Task: estimate the r²SCAN result for SiGe (P3m1) (remark: doubtful: it includes the strain energy of another functional's geometry).
Answer: formation energy per atom 0.0 eV per atom

Q: What does revPBE give for BaReBi2 (I-4m2) (remark: doubtful: it includes the strain energy of another functional's geometry)?
A: The formation energy per atom is 0.1 eV per atom.

Q: What does LDA give for Hf₅Nb₃ (Pm, monoclinic)?
A: The formation energy per atom is 0.2 eV per atom.

Task: estimate the GGA-PBEsol result for TiV₃O₈ (P2/m, monoclinic).
Answer: formation energy per atom -2.6 eV per atom

Task: estimate the GGA-PBE result for CdAs (Fm-3m, cubic).
Answer: formation energy per atom 0.1 eV per atom

Task: estimate the r²SCAN result for Hf3VO8 (P-4m2) (remark: doubtful: it includes the strain energy of another functional's geometry).
Answer: formation energy per atom -3.5 eV per atom

Task: estimate the TPSS result for NaHgCl₃ (Pm-3m, cubic) (remark: doubtful: it includes the strain energy of another functional's geometry).
Answer: formation energy per atom -0.9 eV per atom

Task: estimate the GGA-PBE result for ErCo3Si2 (Imma).
Answer: formation energy per atom -0.7 eV per atom

Task: estimate the r²SCAN result for Ti₃V₃C₄ (P3m1, trigonal) (remark: doubtful).
Answer: formation energy per atom -0.7 eV per atom

Task: estimate the PW91 result for CoFe (C2/m, monoclinic).
Answer: formation energy per atom 0.0 eV per atom

Task: estimate the r²SCAN result for FeCoSi₄ (Imma, orthorhombic).
Answer: formation energy per atom -0.2 eV per atom

Q: What does PET-OMat-S (machine-learned potential) give for Co₂Ni₂SiGe (Pm, monoclinic)?
A: The formation energy per atom is -0.4 eV per atom.